* MgCd$_{3}$SeTe$_{3}$ [R3m]: DFT (PBEsol) cell volume per atom 32 Å³ per atom
* AlBiO$_{3}$ [C2/m]: DFT (r2SCAN) cell volume per atom 12 Å³ per atom
* FePt$_{2}$Ni [Pmmm]: DFT (r2SCAN) cell volume per atom 14 Å³ per atom
* CdSnSTe [P4/mmm]: DFT (r2SCAN) cell volume per atom 26 Å³ per atom
* Mg$_{2}$V$_{3}$O$_{8}$ [C2/m], +1.5% isotropic strain within the (001) plane: DFT (PBEsol) cell volume per atom 10 Å³ per atom
* Ti$_{2}$Ag$_{5}$ [I4/mmm], +0.75% strain applied along the [100] axis: DFT (r2SCAN) cell volume per atom 17 Å³ per atom
* Ta4MoTe10 [R3m]: rVV10 cell volume per atom 28 Å³ per atom
* BeCu$_{2}$SnSe$_{4}$ [C2]: DFT (r2SCAN) cell volume per atom 22 Å³ per atom
* Sr$_{2}$Ni$_{3}$ZnGe$_{4}$ [P$\bar{4}$m2]: DFT (r2SCAN) cell volume per atom 18 Å³ per atom
* Hg$_{4}$Zn$_{2}$S$_{3}$Te$_{3}$ [P3m1], at 1.5 gigapascals: DFT (PBEsol) cell volume per atom 27 Å³ per atom
* TaWV$_{2}$C$_{4}$ [C2/m]: hybrid DFT (HSE06) cell volume per atom 10 Å³ per atom
* Cd2Hg2STe3 [P3m1]: SevenNet-0 (machine-learned potential) cell volume per atom 34 Å³ per atom